First-principles data

[N12-SX] Cs2PbF2Cl2 (space group I4/mmm), (100) face, 4.9 Å thick: theoretical E_g (direct) = 5.287 eV
[HSE12] ordered Hf0.5Zr0.5SnS4 (space group I-4m2): theoretical E_g (direct) = 2.448 eV
[HSE06 hybrid DFT] Ba2AuO2I (space group R-3m): theoretical E_g (direct) = 3.463 eV
[r2SCAN meta-GGA] ordered Sn0.5Ge0.5SSe (space group P21/m): theoretical E_g (direct) = 0.704 eV
[HSE06 hybrid DFT] Fr2VOF5 (space group I4mm), (100) surface, 6.3 Å film: theoretical E_g (direct) = 5.038 eV
[HSE06 hybrid DFT] K2Sn3Te5 (space group C2/m), (100) face, 13.6 Å thick: theoretical E_g (direct) = 0.731 eV
[HSE06 hybrid DFT] CdGePAs (space group Cc), (010) face, 12.4 Å thick: theoretical E_g (direct) = 1.673 eV
[r²SCAN+rVV10+SOC] PbF3 (space group Fm-3m), (001) face, 9.0 Å thick: theoretical E_g (direct) = 3.577 eV
[HSE12s+SOC] CaAl2Si2-type BaMg2As2, (11-20) face, 13.4 Å thick: theoretical E_g (direct) = 1.863 eV
[r2SCAN meta-GGA] CaTlBr3 (space group P21/m), two-dimensional structure, 2 ML: theoretical E_g (direct) = 4.276 eV
[HSE06 hybrid DFT] NaN3 (space group R-3m), (10-10) face, 10.5 Å thick: theoretical E_g (direct) = 2.664 eV
[r²SCAN+D3(BJ)] SbTeCl (space group P3m1), sheet, 2 layers: theoretical E_g (direct) = 0.964 eV
[r²SCAN+rVV10] Ca2CdI6 (space group P-31m), two-dimensional structure, 2 ML: theoretical E_g (direct) = 3.292 eV
[TASK] SbSeCl (space group R-3m), sheet, 3 layers: theoretical E_g (direct) = 1.765 eV
[HSE06 hybrid DFT] Cs5CuSb2 (space group R-3m), (11-20) face, 9.5 Å thick: theoretical E_g (direct) = 0.548 eV
[HSE06 hybrid DFT] InGa3Al2As6 (space group C2), (100) surface, 18.2 Å film: theoretical E_g (direct) = 1.537 eV
[HSEsol] CsAgBr2, (100)-oriented slab, ~10 Å thick, outermost Ag replaced by Cu: theoretical E_g (direct) = 3.576 eV
[HISS] BeHg2Te3 (space group Cmc21): theoretical E_g (direct) = 1.515 eV, harmonic average of the effective mass of holes over crystal directions = 0.220 mₑ
[HSE06 hybrid DFT] Hg2ZnTe3 (space group Cc), (010) face, 6.8 Å thick: theoretical E_g (direct) = 1.685 eV
[HSEsol] GaSiO3 (space group P-31m), (10-11) face, 10.1 Å thick: theoretical E_g (direct) = 4.708 eV
[r²SCAN+D3(BJ)] MgZn2N2 (space group P-3m1): theoretical E_g (direct) = 0.779 eV
[HSE12] InB4Sb5 (space group Imm2), (100) surface, 7.5 Å film: theoretical E_g (direct) = 1.159 eV
[HSE06 hybrid DFT] ScNiP (space group Pnma), (010) face, 7.4 Å thick: theoretical E_g (direct) = 0.334 eV
[HISS] B5As3Sb2 (space group C2), (100) surface, 15.7 Å film: theoretical E_g (direct) = 1.058 eV
[HSE06+D3] Cu2ZrS3 (space group P21/m): theoretical E_g (direct) = 1.574 eV
[HSE06 hybrid DFT] Ca2PtO4 (space group Pbam), (100) surface, 14.3 Å film: theoretical E_g (direct) = 1.703 eV
[DFT (PBEsol)] TiMnPtAl (space group F-43m): theoretical E_g (direct) = 0.247 eV
[HSE06 hybrid DFT] TiSiO4 (space group P-421m), (001) face, 11.4 Å thick: theoretical E_g (direct) = 3.409 eV
[HISS] GeAsSe (space group C2/m), two-dimensional structure, 5 ML: theoretical E_g (direct) = 1.649 eV
[MVS] InAl2P2As (space group Cm): theoretical E_g (direct) = 2.293 eV
[BEEF-vdW] InGa5Te4S2 (space group Cm), two-dimensional structure, 3 ML: theoretical E_g (direct) = 1.129 eV
[DFT-LDA] PbCdBr2I2 (space group C2/m), sheet, 3 layers: theoretical E_g (direct) = 2.433 eV